DFT results

With DFT (PBEsol), we obtain for the v_O^{0} defect (next to 1 Ge and 2 Sn) in HfSn2GeO8 [P-4m2, No. 115] (vs. pure elements, 24 atoms/cell) an E_f of 3.99 eV.

With DFT-LDA, we obtain for a neutral Nb-on-Te antisite in Nb3Te2 [I4/mmm] (25-atom cell, Te-rich) (remark: doubtful: it includes the strain energy of another functional's geometry) an E_f of 3.46 eV.

Calculations on a neutral Pt vacancy (site 4 of 5) in MoCoPt14 [P4/mmm] (32-atom cell, from the pure elements) with DFT (PBEsol) (remark: doubtful) yield an E_f of 1.43 eV.

With r2SCAN+D3(BJ), we obtain for a neutral Mg-on-Si antisite (site 2 of 3) in Mg3GeSi4N8 [C2] (32-atom cell, from the pure elements) (remark: doubtful: it includes the strain energy of another functional's geometry) an E_f of 0.00 eV.

Calculations on the v_Sr^{0} defect in SrCa2Au [P4/mmm, No. 123] (vs. pure elements, 32 atoms/cell) with r2SCAN meta-GGA yield an E_f of 0.50 eV.

Calculations on the H_i^{0} defect in ScAgH4Cr2O10 [P-1, No. 2] (vs. pure elements, 36 atoms/cell) with HSE06 hybrid DFT yield an E_f of -1.01 eV.

With r2SCAN meta-GGA, we obtain for the Ar_i^{0} defect in K2Cd3SnP4 [P1, No. 1] (vs. pure elements, 30 atoms/cell) an E_f of 2.45 eV.

With BEEF-vdW, we obtain for the O_i^{0} defect in Y6In2O [Fm-3m, No. 225] (vs. pure elements, 36 atoms/cell) (remark: doubtful: it includes the strain energy of another functional's geometry) an E_f of -6.53 eV.

With HSE06 hybrid DFT, we obtain for the v_Pd^{0} defect in Mg6IrPd2 [P-3m1, No. 164] (vs. pure elements, 36 atoms/cell) (remark: doubtful: it includes the strain energy of another functional's geometry) an E_f of 2.29 eV.

With r2SCAN meta-GGA, we obtain for the N_i^{0} defect in Zr4C3P [R-3m, No. 166] (vs. pure elements, 32 atoms/cell) an E_f of 1.80 eV.

Calculations on a neutral Hf interstitial in Hf2ZrGeO8 [I-42m] (24-atom cell, from the pure elements) with SevenNet-l3i5+D3(BJ) (machine-learned potential) yield an E_f of 3.17 eV.

Calculations on the Zn_i^{0} defect in Rb2Zn3O4 [C2/c, No. 15] (vs. pure elements, 36 atoms/cell) with HSE06 hybrid DFT (remark: doubtful: it includes the strain energy of another functional's geometry) yield an E_f of 3.35 eV.

Calculations on the v_O^{0} defect in Mn2ZnO6 [P-31m, No. 162] (vs. pure elements, 27 atoms/cell) with r2SCAN meta-GGA (remark: doubtful) yield an E_f of 0.20 eV.

With optPBE-vdW, we obtain for a neutral Ga interstitial in CsFeGaF6 [P312] (27-atom cell, from the pure elements) (remark: doubtful: it includes the strain energy of another functional's geometry) an E_f of 2.31 eV.

Calculations on the Ru_i^{0} defect in BaRu2Ge2 [Fddd, No. 70] (vs. pure elements, 30 atoms/cell) with vdW-DF3-opt2 (remark: doubtful: it includes the strain energy of another functional's geometry) yield an E_f of 2.60 eV.

Calculations on a neutral P-on-As antisite (next to 4 Nb and 2 Ta) in Ta2Nb4As3P3 [C2] (36-atom cell, from the pure elements) with DFT (PBEsol) yield an E_f of -0.72 eV.

With PET-OMat-S (machine-learned potential), we obtain for a neutral Ca vacancy (site 1 of 2) in Ba5Sr4Ca4 [P-1] (26-atom cell, from the pure elements) an E_f of 0.71 eV.

Calculations on the v_O^{0} defect (site 1 of 2) in MgIn2HfO6 [R3, No. 146] (vs. pure elements, 40 atoms/cell) with SevenNet-0 (machine-learned potential) yield an E_f of 4.27 eV.

Calculations on the Ni_i^{0} defect in NiNbGe2 [P4/nmm, No. 129] (vs. pure elements, 32 atoms/cell) with MACE-MPA-0 (machine-learned potential) yield an E_f of 0.73 eV.

With PET-MAD-S 1.6 (machine-learned potential), we obtain for a neutral As vacancy in HfZrSbAs [P-6m2] (32-atom cell, from the pure elements) an E_f of 4.20 eV.

Calculations on the v_S^{0} defect (next to 1 Sb) in HSbS2 [P-1, No. 2] (vs. pure elements, 32 atoms/cell) with DFT-LDA (remark: doubtful: it includes the strain energy of another functional's geometry) yield an E_f of 1.46 eV.

Calculations on a neutral H interstitial in Ca6InO8 [Fm-3m] (30-atom cell, from the pure elements) with r2SCAN meta-GGA yield an E_f of -2.54 eV.

With OFR2, we obtain for the Ni_Bi^{0} defect in NiPtBi2O8 [P2/m, No. 10] (vs. pure elements, 24 atoms/cell) (remark: doubtful: it includes the strain energy of another functional's geometry) an E_f of 1.97 eV.

Calculations on the v_Ta^{0} defect (site 2 of 2) in ordered TaW0.5Mo0.5N2 [P3m1, No. 156] (vs. pure elements, 32 atoms/cell) with r2SCAN+rVV10 (remark: doubtful: it includes the strain energy of another functional's geometry) yield an E_f of 0.98 eV.

With HSE06 hybrid DFT, we obtain for the v_Se^{0} defect (site 2 of 2) in ordered CdS0.5Se0.5 [Pmm2, No. 25] (vs. pure elements, 24 atoms/cell) (remark: doubtful: it includes the strain energy of another functional's geometry) an E_f of 3.00 eV.

With BEEF-vdW, we obtain for the v_Mo^{0} defect in HfMoCr4 [F-43m, No. 216] (vs. pure elements, 24 atoms/cell) an E_f of 4.26 eV.

Calculations on a neutral Zn-on-Be antisite in BeCdZn2S4 [R3m] (32-atom cell, from the pure elements) with r2SCAN+rVV10 yield an E_f of 0.12 eV.

Calculations on the v_Al^{0} defect in Ti2CoAl [I4/mmm, No. 139] (vs. pure elements, 32 atoms/cell) with SevenNet-0 (machine-learned potential) yield an E_f of 3.21 eV.

With PET-OMat-S (machine-learned potential), we obtain for the Se_S^{0} defect (site 2 of 3) in ordered ZnS0.5Se0.5 [P1, No. 1] (vs. pure elements, 36 atoms/cell) an E_f of 0.18 eV.

With optB88-vdW, we obtain for the v_Ge^{0} defect (site 6 of 8) in SnGe8Si3 [Pmm2, No. 25] (vs. pure elements, 24 atoms/cell) an E_f of 1.43 eV.

Calculations on the As_S^{0} defect in Y8SiAs4S3 [R-3m, No. 166] (vs. pure elements, 32 atoms/cell) with DFT (PBEsol) yield an E_f of 1.27 eV.

With MACE-MPA-0 (machine-learned potential), we obtain for the v_Cu^{0} defect in Sr2Cu [C2/m, No. 12] (Cu-rich case, periodic cell with 36 atoms) an E_f of 0.54 eV.